Simulation summary

tetragonal Ti3IrO [I4/mcm, no. 140] / HSE06 / DOS near EF (about ±0.4 eV): 0.440 states/eV per atom
tetragonal Ba2Ga3Al4Ge [P-4m2, no. 115], neutral interstitial Ga (Ga_{i}), 40-atom cell / r2SCAN / DOS near EF (about ±0.4 eV): 0.268 states/eV per atom
Co3CuAl4 [P2/m] / MS-PBEl / DOS near EF (about ±0.4 eV): 0.451 states/eV per atom
monoclinic NbWCrN3 [Cm, no. 8] / HSE06 / DOS near EF (about ±0.4 eV): 0.040 states/eV per atom / max. atomic spin moment ms: 2.947 μB
hexagonal Nb4AuZnC2 [P-6m2, no. 187], neutral Zn-on-Au antisite defect (Zn_{Au}), 32-atom cell / PBEsol / DOS near EF (about ±0.4 eV): 0.478 states/eV per atom
monoclinic Hf6Fe5Ni [C2/m, no. 12], Co substituting for Fe (Co_{Fe}) (site 2 of 3), 1 in 10 / HSE06 (remark: doubtful: the cell isn't fully relaxed) / DOS near EF (about ±0.4 eV): 0.418 states/eV per atom / near-EF spin polarization: 16.33 % / total spin moment per cell: 9.597 μB / max. atomic spin moment ms: 2.486 μB
tetragonal CaCuBN [P4/nmm, no. 129], neutral Cu vacancy (V_{Cu}), 32-atom cell / HISS / DOS near EF (about ±0.4 eV): 0.228 states/eV per atom
rhombohedral HfNb3WC5 [R3m, no. 160], Ti substituting for Hf (Ti_{Hf}), 1 in 4 / HSE06 (remark: doubtful: the cells may differ in a second way, such as a distortion that only some of them made, so their differences needn't come from the stated change) / DOS near EF (about ±0.4 eV): 0.264 states/eV per atom
tetragonal Ta2Mo [I4/mmm, no. 139], neutral H in an interstitial position (H_{i}), 27-atom cell / PBEsol / DOS near EF (about ±0.4 eV): 0.844 states/eV per atom
tetragonal RuPtAl2 [P4/mmm, no. 123] / r2SCAN+SOC / DOS near EF (about ±0.4 eV): 0.167 states/eV per atom
tetragonal TiNb2Ga4 [I4/mmm, no. 139], neutral Ti vacancy (V_{Ti}), 28-atom cell / r2SCAN / DOS near EF (about ±0.4 eV): 0.431 states/eV per atom
beta-PdCu, Si substituting for Pd (Si_{Pd}), 1 in 16 / PBEsol / DOS near EF (about ±0.4 eV): 0.638 states/eV per atom